[PBE0] ordered HgSe0.5Te0.5 [I-42d], S replacing Te, 1 in 8: theoretical max. energy gap near EF = 0.989 eV, theoretical E_LUMO − E_HOMO = 0.989 eV
[HSE03] TiSn4S5Se5, P substituting for S (site 1 of 5) in a sheet, 1 in 10: theoretical max. energy gap near EF = 0.557 eV, theoretical E_LUMO − E_HOMO = 0.000 eV